DFT results

ThClF₃ (P6̄m2) was studied in HSE06, where its enthalpy of formation equals -3.68 eV per atom.